Calculated properties

Pd₅ZnBi (P4/mmm), +3% equibiaxial strain in (001), other strain components zero | DFT (r2SCAN) | E(ε) − E(0): 24.81 meV per atom | average in-plane normal stress (+ tensile, − compressive): 7.062 GPa
TiNbSn₂As₂ (P4mm) | DFT (r2SCAN) | lattice parameter a: 3.834 angstrom | lattice constant c: 8.127 angstrom | mass density: 7.340 g cm⁻³ | ⟨d_NN⟩: 2.686 angstrom | shortest center-to-vertex distance in the Nb coordination polyhedron: 2.711 angstrom | longest Nb–neighbour distance in the first coordination sphere: 2.981 angstrom
Ba₃GeO (Pm3̄m) | hybrid DFT (HSE06) | enthalpy of formation: -1.35 eV atom⁻¹
MnIr₃Al₂ (P3̄m1) | mBEEF | cell volume per atom: 13.2 Å3/atom
ordered Rb₀.₅Li₁.₅S (C2/m), (100) plane strained biaxially by +1.5% | hybrid DFT (HSE06) | longest Li–neighbour distance in the first coordination sphere: 2.821 angstrom | out-of-plane strain normal to (100): -1.072 %
Zr2AgNi3In2 (P-4m2) | WC | cell volume per atom: 16.2 Å3/atom
RbLi2InF6 (R-3) | GW (G₀W₀@r2SCAN) | calculated E_g^dir: 9.836 eV
W₃MoCu₂Ga₁₀ (P4/mmm) | DFT (PBEsol) | cell volume per atom: 14.4 Å3/atom